Calculated properties

[DD-PBE0 on HSE06 geometries] m-zirconium oxide, Nb incorporated on the Zr sublattice complexed with the H interstitial, charge +1, spin 1/2, about C1 symmetry, nucleus: Zr with 7 O at 2.05 to 2.26 Å, 3.41 Å from the atom with the most spin (remark: not checked against measurements): ⁹¹Zr quadrupole coupling constant C_Q = -24.9 MHz
[DFT (r2SCAN)] amorphous In-Ga oxide (In:Ga = 1:1), O atom (bonded to 1 In and 2 Ga; 3.18 Å from the defect) at an O vacancy (charge 0; the missing O was bonded to 3 Ga; nearest metals Ga at 1.5 Å, Ga at 1.6 Å, Ga at 2.4 Å, In at 3.4 Å and Ga at 3.4 Å) (remark: such values missed their lab check; a learned potential made the glass): ¹⁷O quadrupole coupling constant (C_Q) = 4.07 MHz, asymmetry parameter η of the electric field gradient tensor = 0.20
[r2SCAN molecular dynamics] rearranged form of amorphous Si3N4 with NH2 and NH, one impact of a neutral 50 eV Ar atom, incident along the normal, on a line that passes 1.32 Å from N 3.1 Å below the top and 1.86 Å from N 2.8 Å below the top, slab at 0 K, depths below the host's highest atom, negative above it (remark: one trajectory, not a mean; a learned potential made the glass): nearest-neighbor distance d_NN of the projectile at 25.9 fs = 1.41 Å, nearest-neighbor distance d_NN of the projectile at 32.7 fs = 1.86 Å, nearest-neighbor distance d_NN of the projectile at 60.8 fs = 2.48 Å, nearest-neighbor distance d_NN of the projectile at 107.5 fs = 2.46 Å, nearest-neighbor distance d_NN of the projectile at 176.9 fs = 2.62 Å, nearest-neighbor distance d_NN of the projectile at 219.8 fs = 2.91 Å
[DFT (r2SCAN)] cubic OsAl (Pm-3m), Au incorporated on the Al sublattice (remark: not checked against measurements): heat of solution of gold (references: bulk Au and bulk Al) = 3.11 eV
[RPBE on rescaled r2SCAN geometries] cubic ruthenium monosilicide (Pm-3m), I bound to the Si vacancy, I coordination: 8 Ru + 6 Si, incl. E_f of the Si vacancy, μ_I from I2(g), μ_Si from elemental Si (remark: not checked against measurements): heat of solution without zero-point correction = 6.13 eV, energy of dissolution (r2SCAN ZPVE included) = 6.15 eV
[DFT (r2SCAN)] amorphous Ga2O3, Ga atom (bonded to 4 O; 3.65 Å from the defect) at an O vacancy (charge 0; the missing O was bonded to 3 Ga; nearest metals Ga at 1.4 Å, Ga at 1.7 Å, Ga at 2.3 Å, Ga at 3.3 Å and Ga at 3.4 Å) (remark: not checked against measurements; a learned potential made the glass; includes a lasting rearrangement of the glass; with the core hole its sign may differ): initial-state Ga 1s core-level shift (CLS) from the mean Ga binding energy in the defect-free film = -0.01 eV, Ga 1s binding energy shift in the initial-state approximation, relative to the same atom without the defect = -0.39 eV
[hybrid DFT (HSE06)] one N atom replacing one O atom in amorphous Ga-Zn oxide (Ga:Zn atomic ratio 1:1) (remark: a learned potential made the glass; not checked against measurements, and a related check on crystals missed): intersite standard deviation of the energy change on filling the oxygen vacancy (per ½N2 consumed, vacant site charge 0, filled site charge -1, ε_F at the CBM) = 0.58 eV, intersite standard deviation of the energy change on filling the oxygen vacancy (per ½N2 consumed, vacant site charge +2, filled site charge -1, ε_F at the CBM) = 0.81 eV
[rev-vdW-DF2] bare Ta(110), ordered monolayer of the amine C8H19N (R-NH2 → RNH2*, R = octyl), 3.72 molecules per nm², 2 per cell (remark: this kind of calculation missed its lab check; such tilts were far too large): average inclination of the tails to the substrate normal = 50.5 deg
[DFT (r2SCAN)] Ti-doped Σ9 (221)[1-10] symmetric tilt grain boundary in fcc Ir, 1.13 solutes per nm² of boundary (remark: this method missed its lab check): ΔE_seg of the lowest-energy segregation site vs. the most stable bulk Ir site (negative = favourable) = -0.23 eV
[ωB97M-V/SMD//B3LYP-D4] the aqueous cleavage of the Si-H bond of SiH(OH)2-H by HF, 3 further explicit waters, etchant at 1 mol/L, associative path (remark: this method missed its lab check): ΔG(separated reactants → reactant complex) at 25 °C = 19.0 kJ/mol, free energy of activation from the separated reactants to the first transition state at 25 °C (Si–F bond formation with 2 hydrogen transfers) = 52.1 kJ/mol, G_rel of the intermediate (adduct, 25 °C, separated reactants as reference) = 44.5 kJ/mol, Gibbs free energy of TS2 (Si–H bond cleavage with H transfer) relative to the separated reactants at 25 °C = 67.1 kJ/mol, Gibbs free energy of the product complex relative to the separated reactants at 25 °C = -95.3 kJ/mol
[RPBE//r2SCAN+rVV10] α-cristobalite SiO2(101) with single silanols (one OH per surface Si) at 4.9 per nm², reaction O-H* + V(NEtMe)4 → O-V(NEtMe)3* + HNEtMe (first ligand exchange), 1.63 nm² surface cell (remark: not checked against measurements): precursor-state adsorption energy before reaction (negative = bound) = 0.35 eV, E(separated products, best site found) − E(separated reactants) = -0.43 eV
[HSE06 on r2SCAN geometries] In-Ga-Zn oxide (amorphous, 10:1:1 metal atomic ratio), O atom (bonded to 3 In; to 4 In without the defect; 2.92 Å from the defect) at interstitial H (charge +1; as a hydroxyl; nearest metals In at 2.8 Å, In at 2.9 Å, In at 2.9 Å, In at 3.0 Å and In at 3.0 Å) (remark: such values missed their lab check; a learned potential made the glass; includes a lasting rearrangement of the glass): ¹⁷O quadrupole coupling constant (C_Q) = 5.55 MHz
[r2SCAN+rVV10] fluorinated anatase TiO2(101), with 10.3 F per nm², reaction TiH2* + 2 F* → Ti vacancy + TiH2F2(g) at a top Ti atom (originally bonded to 4 O and 2 F), 1.16 nm² cell (remark: not checked against measurements; a state may be metastable): energy change on desorption of the etch product = 4.32 eV
[harmonic transition-state theory on rev-vdW-DF2] cleavage of chlorine from surface-bound AlH(CH3)2Cl, with AlH(CH3)2 and Cl both staying adsorbed, on NiAl(100) terminated by aluminum (remark: this method missed its lab check on barriers; a bond is so stretched that an adsorbate may be little more than its pieces): lg(k_fwd/s⁻¹) at 200 °C = 10.0, lg(k_fwd/s⁻¹) at 300 °C = 10.4, lg(k_fwd/s⁻¹) at 400 °C = 10.7
[hybrid DFT (HSE06)] alpha-aluminium oxide (R-3c), Zn incorporated on the Al sublattice complexed with an O vacancy, charge 0, spin 1/2, about C1 symmetry, nucleus: O with 4 Al at 1.88 to 1.96 Å, 3.04 Å from the atom with the most spin: isotropic part of the ¹⁷O hyperfine tensor = -23.8 MHz, ¹⁷O anisotropic hfi parameter (A∥ − a)/2 = -4.86 MHz, ¹⁷O NQCC = 2.72 MHz, η_Q = 0.35, N↑ − N↓ in the atom's Voronoi cell = 0.036 electrons, integrated s spin density inside the atomic PAW sphere = 0.003 electrons
[harmonic transition-state theory on r2SCAN+rVV10//rev-vdW-DF2] dissociation of adsorbed Mo(NH3)(CO)4 into adsorbed Mo(NH2)(CO)4 and H on Mo/N-terminated β-Mo2N(001) (remark: the same calculation in rev-vdW-DF2 missed its lab check on barriers; a ligand is bound by another atom than usual): log10 of the reverse rate coefficient in s⁻¹ per surface site at 300 °C, for unit coverages of the reacting species = -2.5
[r2SCAN+rVV10//rev-vdW-DF2] SiHCl3* → SiHCl2* + Cl* on F-precovered, Si-terminated NbSi2(10-12) (16.3 F/nm²), surface cell area 1.53 nm² (remark: the same calculation in rev-vdW-DF2 missed its lab check on clean surfaces' barriers; the surface itself rearranges; the layer has a lower arrangement that the search missed; the barrier may be too high, as the path starts above the reactants' lowest state; the layer rearranges into a higher form than its reference, and a lower one may exist; may include a further rebuilding of the surface): energy barrier for the surface reaction from the adsorbed initial state = 4.46 eV
[r2SCAN+rVV10//rev-vdW-DF2] surface reaction OC(O)CHC(O)O* + O* ⟶ OC(O)CC(O)O* + OH* on the Pt(111) slab (remark: the same calculation in rev-vdW-DF2 missed its lab check): reaction barrier referenced to the separately adsorbed reactants = 1.70 eV
[DFT (r2SCAN)] GB diffusion of Ni in the Σ5 (210)[001] symmetric tilt GB of fcc Rh (remark: this method missed its lab check): excess energy of Ni on a substitutional site over the most favorable Ni configuration there = 0.00 eV, relative stability of the Ni_Rh–V_Rh pair (energy above the most stable Ni state there) = 1.13 eV, energy difference between the Ni interstitial or interstitialcy and the most stable state of Ni there = 0.23 eV
[HSE06 + transition-state theory with r2SCAN prefactors] interstitial hydrogen in amorphous indium gallium zinc oxide (In:Ga:Zn = 1:1:2), independent structural model 4 with 162 atoms (remark: a learned potential made the glass; the activation energy is too high, to judge by measurements): log10 of the defect diffusion coefficient in cm²/s at 400 °C, with the Fermi level at the CBM and trapping at charge -1 = -12.2
[DFT (r2SCAN)] initially clean TiN(100) in which N is replaced by 2 O, 5.6 per square nanometre, recoil ejection of Ti from the surface, kick along the outward normal to the Ti atom, which has 1 Ti-N and 4 Ti-O bonds to the surface and is outermost, 0.71 nm² cell at 0 K: length of the Ti-N bond anchoring it to the surface prior to recoil = 1.98 Å, pre-kick mean Ti-O bond length to the surface = 1.93 Å, pre-recoil Bader charge Q_B of the Ti that receives the kick = 2.13 e, average net atomic charge (Bader) per N atom bonded to it before the recoil is applied = -1.65 e, average net atomic charge (Bader) per O atom bonded to it before the recoil is applied = -1.04 e
[DD-PBE0 on HSE06 geometries] wurtzite gallium(III) nitride (P63mc), Mn incorporated on the Ga sublattice complexed with the Li interstitial, charge +1, spin 2, about C1 symmetry, nucleus: Ga with 4 N at 1.93 to 1.96 Å, 3.01 Å from the atom with the most spin (remark: the isotropic part lacks core polarization): gallium-69 contact hyperfine constant = 14.8 MHz, ⁶⁹Ga anisotropic hyperfine parameter b (A∥ = a + 2b) = 1.11 MHz
[r2SCAN+rVV10] a-TiSi2O6, one Cl2 molecule, lowest-energy interstitial site of one cell, centre 2.98 Å from the nearest pristine host atom, shortest contact with the host Cl···O 3.22 Å, static configuration (remark: a learned potential made the glass; bonds of the glass change; for the intact gas, which may also react with the glass): net charge of the molecule from Bader analysis = 0.01 e, molecular bond length = 1.984 Å, max. glass-atom displacement = 0.69 Å, strain energy of the glass network = 0.08 eV, residual deformation energy of the host after guest removal = 0.08 eV
[DFT (r2SCAN)] amorphous GaZnO_x (Ga/Zn = 1/5), Zn atom (bonded to 4 O; 3.79 Å from the defect) at interstitial H (charge -1; as H on metal; nearest metals Zn at 1.6 Å, Ga at 2.6 Å, Zn at 2.7 Å, Zn at 3.0 Å and Ga at 3.0 Å) (remark: not checked against measurements; a learned potential made the glass; usually not the lowest form at this charge; includes a lasting rearrangement of the glass; without the cell's charged background, about 0.2 eV higher per unit of positive charge; with the core hole its sign may differ): initial-state Zn 1s core-level shift (CLS) from the mean Zn binding energy in the defect-free film = -0.27 eV, Zn 1s binding energy shift in the initial-state approximation, relative to the same atom without the defect = 0.09 eV